First-principles data

Within rev-vdW-DF2, Pb2SSe in Amm2, No. 38 is found to have a heat of formation of -0.57 eV/atom.
Cd3InAlO6 in R3m, No. 160 was studied in revPBE (remark: doubtful: it includes the strain energy of another functional's geometry), where its heat of formation equals -1.23 eV/atom.
YSc3Ga3N7 in R3m, No. 160 was studied in GGA-PBEsol, where its heat of formation equals -1.18 eV/atom.
Within SevenNet-l3i5 (machine-learned potential), Ca3TiCP2 in P-6m2, No. 187 is found to have a heat of formation of -0.48 eV/atom.
HfTa in I41/amd, No. 141 was studied in GGA-PBEsol (remark: doubtful: it includes the strain energy of another functional's geometry), where its heat of formation equals 0.17 eV/atom.
Within PET-OMat-S (machine-learned potential), AgIn2 in I4/mcm, No. 140 is found to have a heat of formation of 0.06 eV/atom.
HgZnSeTe in R3m, No. 160 was studied in GGA-PBE, where its heat of formation equals -0.32 eV/atom.
Within GGA-PBE, GeSb2Se2Te2 in Imm2, No. 44 (remark: doubtful: it includes the strain energy of another functional's geometry) is found to have a heat of formation of -0.08 eV/atom.
Within SevenNet-l3i5 (machine-learned potential), Mn3Co2Ni in P4/mmm, No. 123 is found to have a heat of formation of 0.00 eV/atom.
Within GGA-PBEsol, TaWTi2Si4 in Pmm2, No. 25 is found to have a heat of formation of -0.40 eV/atom.
TiMo3Se4Te4 in Pm, No. 6 was studied in LDA (remark: doubtful: it includes the strain energy of another functional's geometry), where its heat of formation equals -0.49 eV/atom.
Within GGA-PBE, Li2HOCl in Pnma, No. 62 is found to have a heat of formation of -1.69 eV/atom.
Within LDA, Ti2SiSn in P-6m2, No. 187 is found to have a heat of formation of -0.41 eV/atom.
NaLaAl2Ge2 in Pmm2 was studied in GGA-PBE, where its heat of formation equals -0.35 eV/atom.
In8P3NAs4 in R3m, No. 160 was studied in GGA-PBEsol, where its heat of formation equals -0.10 eV/atom.
Within GGA-PBE, CuAuO2 in R-3m is found to have a heat of formation of -0.05 eV/atom.
Hf4NbN5 in R-3m, No. 166 was studied in SCAN (remark: doubtful: it includes the strain energy of another functional's geometry), where its heat of formation equals -1.79 eV/atom.
TiVSi2 in Pmm2 was studied in GGA-PBE (remark: doubtful: it includes the strain energy of another functional's geometry), where its heat of formation equals -0.41 eV/atom.
Within r²SCAN, LaZnSb2 in P4/nmm, No. 129 (remark: doubtful: it includes the strain energy of another functional's geometry) is found to have a heat of formation of -0.74 eV/atom.
MgLa2TiO6 in P4/mmm, No. 123 was studied in SevenNet-l3i5 (machine-learned potential), where its heat of formation equals -3.16 eV/atom.
HfZr2N3 in P-3m1, No. 164 was studied in LDA, where its heat of formation equals -2.20 eV/atom.
Within GGA-PBE, BaCaSn2O6 in P4/mmm, No. 123 (remark: doubtful: it includes the strain energy of another functional's geometry) is found to have a heat of formation of -2.19 eV/atom.
Within GGA-PBE, NbTi3O8 in C2/m (remark: doubtful: it includes the strain energy of another functional's geometry) is found to have a heat of formation of -2.90 eV/atom.
Within PBE+U, Li2Cr3SbO8 in R-3m is found to have a heat of formation of -2.32 eV/atom.
Within SevenNet-l3i5 (machine-learned potential), Ba2CoNiTe4 in P4mm, No. 99 is found to have a heat of formation of -0.92 eV/atom.
LiInTe2 in Imma was studied in GGA-PBEsol, where its heat of formation equals -0.50 eV/atom.
Pb2ZrSnO6 in Pmm2, No. 25 was studied in SevenNet-l3i5 (machine-learned potential), where its heat of formation equals -1.90 eV/atom.
Within LDA, CeFeCoP2 in I-4m2, No. 119 is found to have a heat of formation of -1.12 eV/atom.
Hf5MnSn3 in P63/mcm, No. 193 was studied in GGA-PBE, where its heat of formation equals -0.32 eV/atom.
Within GGA-PBE, Zn2Hg4S3Te3 in P3m1 (remark: doubtful: it includes the strain energy of another functional's geometry) is found to have a heat of formation of -0.28 eV/atom.
BaCaRu2O6 in I-42m was studied in r²SCAN, where its heat of formation equals -2.03 eV/atom.
Ba3HfTi2O9 in P4/mmm, No. 123 was studied in r²SCAN, where its heat of formation equals -3.54 eV/atom.